Calculated properties

r2SCAN with HSE06 band edges run on Al7BN8 (space group Cm, No. 8), nickel at the boron position (NiB), chemically ordered alloy, growth conditions giving the lowest formation energy, Δμ(Ni) = 0 eV, Δμ(B) = -1.72 eV with respect to elemental Ni and B (remark: the host itself is unstable; the chemical potentials are unsure; not converged with the cell's size; not checked against measurements) finished: formation energy at the VBM for charge state +1 = -0.23 eV, formation energy at the VBM for charge state 0 = 0.33 eV, formation energy at the VBM for charge state -1 = 2.44 eV, formation energy at the VBM for charge state -2 = 6.66 eV, formation energy at the VBM for charge state -3 = 12.20 eV, E_form (E_F at midgap) = -0.10 eV
r2SCAN+rVV10 run on substrate-free ZrO2 film with a thickness of 6 cation layers, cut parallel to the (100) plane of the polar Pca21 crystal, polarization along c, 1×2 supercell of 51 Å², unpassivated, 1 La on Zr sites and 1 F on O sites, dopants in the first subsurface cation layer (remark: not checked against measurements) finished: La substitution energy, hexagonal La2O3 and HF consumed and monoclinic ZrO2 and H2O produced = -0.765 eV per La, change in E_vac(dopant side) − E_vac(far side) due to doping = 0.55 eV
r2SCAN+rVV10 run on 6-layer MoS2 multilayer stacked AbA BcB CaC AbA BcB AbA from the bottom up, stacking listed bottom to top, anions in uppercase finished: distance between neighboring atomic planes at the interface of layers 1 and 2 from the bottom = 3.104 Å, distance between neighboring atomic planes at the interface of layers 2 and 3 from the bottom = 3.094 Å, distance between neighboring atomic planes at the interface of layers 3 and 4 from the bottom = 3.092 Å, distance between neighboring atomic planes at the interface of layers 4 and 5 from the bottom = 3.094 Å, distance between neighboring atomic planes at the interface of layers 5 and 6 from the bottom = 3.104 Å
G0W0@ωB97X-D3(BJ)//ωB97X-D3(BJ) run on gaseous Ti(NHMe)(OMe)3, name: trimethoxo(methylamido)titanium (remark: not checked against measurements) finished: ionisation energy of occupied level 1, counted from the highest, degenerate levels grouped = 8.8 eV, ionisation energy of occupied level 2, counted from the highest, degenerate levels grouped = 9.9 eV, ionisation energy of occupied level 3, counted from the highest, degenerate levels grouped = 10.4 eV, ionisation energy of occupied level 4, counted from the highest, degenerate levels grouped = 10.6 eV, ionisation energy of occupied level 5, counted from the highest, degenerate levels grouped = 10.9 eV, ionisation energy of occupied level 6, counted from the highest, degenerate levels grouped = 11.1 eV
LAK on r2SCAN geometries run on amorphous Ga-Zn mixed oxide with a molar Ga-to-Zn ratio of 1:1, O atom (bonded to 2 Ga and 1 Zn; 4.00 Å from the defect) at an O vacancy holding two H (charge +2; as one H on metal and a hydroxyl; the missing O was bonded to 2 Ga and 1 Zn; nearest metals Ga at 1.8 Å, Zn at 2.2 Å, Ga at 2.9 Å, Zn at 3.1 Å and Ga at 3.2 Å) (remark: such values missed their lab check; a learned potential made the glass) finished: oxygen-17 quadrupolar coupling C_Q = 4.36 MHz
RPBE//rev-vdW-DF2 run on SiH4 adsorbed on Si-terminated PtSi(011) (axes b < a < c) precovered with 15.8 Si per nm², surface cell area 1.58 nm² (remark: the same calculation in rev-vdW-DF2 missed its lab check on clean surfaces; the search may have missed a lower arrangement of the layer) finished: adsorption energy E_ads (negative = bound) = 0.13 eV, E_ads − E_ads(clean surface), positive if weaker = 0.01 eV
PBEsol run on hydroxylated (001) face of monoclinic-phase ZrO2 with bridge-bonded OH at an areal density of 7.5 nm⁻², band of the bend of OH bonded to two Zr (the highest in wavenumber of 4 such; one mode per cell) at the reacting site after the step O-H* + MoO2Cl2 → O-MoO2Cl* + HCl, cell area 1.1 nm² (remark: not checked against measurements; the product may have lower forms) finished: infrared intensity per cell for polarization perpendicular to the surface = 0.3 km/mol
r2SCAN run on 4H-carborundum, oxygen-nitrogen pair (OC–NC), C(h)–C(h) pair, M = 1 μB (q = +2), M = 0 μB (q = +1), metastable at q = +1 (remark: the pair isn't bound at some charges; from an extrapolated curve; such barriers missed their lab check, and real ones can be far lower) finished: hole capture barrier E_b (classical, CCD, initial charge state q = +1) = 0.02 eV
r2SCAN run on amorphous 1:3:6 indium-gallium-zinc oxide, O atom (bonded to 1 Ga and 3 Zn; 2.46 Å from the defect) at an O vacancy with one H 4.0 Å away (charge -1; as H on metal; the missing O was bonded to 2 Ga and 2 Zn; the metals nearest to the vacant site are Ga at 1.3 Å, Zn at 1.8 Å, Zn at 2.0 Å, Zn at 3.1 Å and Ga at 3.6 Å) (remark: such values missed their lab check; a learned potential made the glass; metals trap two of the electrons, and in HSE06 such forms are almost never as stable as charge +1; includes a lasting rearrangement of the glass) finished: oxygen-17 quadrupolar coupling C_Q = 1.12 MHz, quadrupolar asymmetry parameter η_Q = 0.53
r2SCAN ΔSCF on r2SCAN+rVV10 geometries run on hydroxylated (0001) surface of wurtzite ZnO with 5.6 bridging OH groups per nm², F atom (in ClF2; bonded to Cl, and to Zn of the surface) of reacted ClF3 (split into ClF2 (on O and Zn) and F (on Zn)), at a coverage of 0.92/nm² (remark: not checked against measurements; the slab has an unscreened polarization field; other products may be lower) finished: initial-state term of the F 1s core-level binding-energy shift relative to F with an Cl neighbour in gaseous ClF3, averaged over 3 such atoms = -3.56 eV
LAK with a full core hole on r2SCAN geometries run on amorphous 2:1:1 indium-gallium-zinc oxide, O atom (neighbours Ga at 1.92 Å (which has 3 O), In at 2.15 Å (5 O), In at 2.23 Å (6 O), In at 2.39 Å (6 O); 3.2 Å from the defect) at an O vacancy (charge 0; the missing O was bonded to 1 In, 1 Ga and 1 Zn; nearest metals Ga at 1.5 Å, In at 1.9 Å, Zn at 2.5 Å, Ga at 3.4 Å and Zn at 3.5 Å), smeared by 1 eV, energy axis anchored to the peak position measured for ZnO (remark: such values missed their lab check; a learned potential made the glass) finished: oxygen K-edge XAS onset (0.25 Mb cross-section threshold) = 531.45 eV, centre of gravity of the oxygen K-edge X-ray absorption spectrum over 528–548 eV = 538.44 eV, energy position of peak 1 of 3 in the O K-edge X-ray absorption near-edge structure = 533.7 eV, photon energy of O K-edge absorption peak 2 of 3 = 537.9 eV, O K-edge XAS peak energy E_peak (3rd of 3) = 545.9 eV
optB86b-vdW on r2SCAN geometries run on trinickel silicide (space group Pm-3m, No. 221), copper at the silicon position (CuSi), rich limits from the elemental reference phases or the onset of spontaneous vacancy formation, neglecting secondary compound phases (remark: not checked against measurements) finished: Cu impurity formation energy in the Ni-rich limit, referenced to bulk Cu = 0.42 eV, Cu impurity formation energy in the Si-rich limit, referenced to bulk Cu = 2.23 eV